DFT results

Q: What does optB88-vdW give for Al substituting for Ni in HfNbNiGe2 (C2/m) (1 in 6)?
A: The density of electronic states g(E) within roughly 0.4 eV on either side of the Fermi level is 0.446 states/eV per atom.

Q: What does DFT-r2SCAN give for Al₈C₂S₅O₃ (No. 1)?
A: The enthalpy of formation is -1.48 eV per atom.

Task: estimate the DFT-PBEsol result for a neutral Zr-on-Hf antisite in Co6Hf2ZrSi6 (C2/m) (30-atom cell).
Answer: density of electronic states g(E) within roughly 0.4 eV on either side of the Fermi level 0.555 states/eV per atom

Task: estimate the DFT-r2SCAN result for a Ba₂HgO₂Br₂(010) slab (No. 12) (10.6 Å film).
Answer: specific surface energy 0.49 J/m^2

Task: estimate the DD-r²SCANH result for AsS₂ (No. 4).
Answer: calculated widest band gap in the vicinity of the Fermi level 2.266 eV and calculated HOMO-LUMO gap 2.266 eV

Task: estimate the HISS result for a RbZnP(11-20) slab (No. 194) (10.1 Å film).
Answer: calculated minimum direct energy gap 2.074 eV

Q: What does HISS give for the (010) surface of Be2Zn3SSe4 (Cm) (7.6 Å film)?
A: The EA is 2.78 eV.

Task: estimate the DFT-r2SCAN result for a neutral Hf vacancy in HfTiN (P3m1) (27-atom cell, from the pure elements).
Answer: defect formation enthalpy ΔH_f 3.67 eV

Q: What does DFT-PBEsol give for a Hf₂GaC(11-20) slab (No. 166) (4.9 Å film)?
A: The E_vac − E_F is 3.59 eV.

Task: estimate the DFT-HSE06 result for zinc substituting for boron in InAl₂BP₄ (No. 38) (1 in 4).
Answer: calculated widest band gap in the vicinity of the Fermi level 1.440 eV and calculated HOMO-LUMO gap 0.000 eV

Task: estimate the DFT-HSE06 result for a SnPtO₄(100) slab (No. 65) (16.3 Å film).
Answer: calculated electronic band gap 1.14 eV

Q: What does MACE-MPA-0 (machine-learned potential) give for platinum substituting for nickel in Ni₃In (No. 194) (1 in 18)?
A: The energy of substitution is -0.46 eV.

Task: estimate the DFT-r2SCAN result for Al substituting for Ge in Hf2Ti2GeSi7 (C2) (1 in 4).
Answer: energy of substitution 0.08 eV

Task: estimate the EAM (force field) result for W5Mo7 (C2/m).
Answer: bulk modulus 295 GPa

Task: estimate the DFT (LDA) result for tin substituting for germanium in Ti₄Co₇Ge₆ (No. 229) (1 in 12) (remark: doubtful: it includes the strain energy of another functional's geometry).
Answer: energy of substitution 1.29 eV

Task: estimate the DFT-r2SCAN result for NaBTiO4 (I-4) (remark: doubtful).
Answer: CBM effective mass 4.55 m₀

Task: estimate the DFT-HSE06 result for a 2D sheet of CdSnSCl₂ (No. 63) (2 layers).
Answer: VBM depth below vacuum 6.32 eV

Task: estimate the DFT-HSE06 result for a neutral In-on-Ru antisite (next to 6 Ru and 8 Ta) in Ta2Ru3In (P4/mmm) (24-atom cell, from the pure elements) (remark: doubtful: it includes the strain energy of another functional's geometry).
Answer: defect formation enthalpy ΔH_f 3.07 eV

Task: estimate the SCAN+rVV10 result for W substituting for In in zinc-blende InAs (F-43m) (1 in 16) (remark: doubtful: it includes the strain energy of another functional's geometry).
Answer: energy of substitution 3.51 eV

Task: estimate the MS-PBEl result for a Ti₂NbIn(110) slab (No. 225) (11.6 Å film) (remark: doubtful: it includes the strain energy of another functional's geometry).
Answer: specific surface energy 1.88 J/m^2

Q: What does DFT-r2SCAN give for a neutral Ca-on-Pt antisite in CaRuPtSi2 (I-4m2) (25-atom cell)?
A: The mean outward displacement of first-shell atoms from the defect site is 0.204 angstrom and the maximum host-atom displacement is 0.204 angstrom.

Task: estimate the DFT-HSE06 result for an ordered In₀.₂Al₀.₈P(100) slab (No. 82) (17.5 Å film).
Answer: EA 4.09 eV

Q: What does HSE03 give for a Pd₄Au₅(100) slab (No. 139) (8.5 Å film)?
A: The density of electronic states g(E) within roughly 0.2 eV on either side of the Fermi level is 0.450 states/eV per atom.

Q: What does DFT-HSE06 give for BaRu₂O₆ (No. 55)?
A: The density of electronic states g(E) within roughly 0.4 eV on either side of the Fermi level is 0.485 states/eV per atom.